crystal	system	theory	remark	result
gas-phase dissociation Ni(vtms)(CO)3⁺ → Ni(CO)3⁺ + SiMe3(vinyl)	vtms: vinyltrimethylsilane	ωB97M-V//ωB97X-D3(BJ)	not checked against measurements; far from the other functionals; the double hybrid and the other functionals disagree	energy change on dissociation at 0 K 1.33 eV
single H₂O (molecular or dissociated into 2 OH) in a-InGaO (In:Ga = 2:1)	mean over sites beside voids	HISS	a learned potential made the glass; not checked against measurements, and a related check on crystals missed	ΔE(molecule → 2 OH) -0.68 eV
diamond (C)	Ar interstitial (Ar_i), neutral, 1e20 defects/cm³	PBEsol (partly with r2SCAN force constants) + T-matrix and Boltzmann transport	the same calculation in r2SCAN missed its lab check; from a small supercell, whose images affect the defect strongly	⟨τph-def⁻¹⟩ at 4 THz 0.84 ns⁻¹; ⟨τph-def⁻¹⟩ at 6 THz 11 ns⁻¹; ⟨τph-def⁻¹⟩ at 8 THz 200 ns⁻¹; ⟨τph-def⁻¹⟩ at 12 THz 160 ns⁻¹; ⟨τph-def⁻¹⟩ at 16 THz 140 ns⁻¹; ⟨τph-def⁻¹⟩ at 24 THz 140 ns⁻¹
In-Ga-Zn oxide (amorphous, 2:3:1 metal atomic ratio)	In atom (bonded to 5 O; 2.47 Å from the defect) at an O vacancy (charge 0; the missing O was bonded to 2 Ga and 1 Zn; nearest metals Ga at 1.5 Å, Zn at 1.8 Å, In at 2.5 Å, Ga at 3.0 Å and Zn at 3.2 Å)	DFT-r2SCAN	such values missed their lab check, which had only other elements; a learned potential made the glass; the sign means little, as η is near 1	C_Q(¹¹⁵In) -309 MHz; asymmetry ηQ of the quadrupole coupling tensor 0.90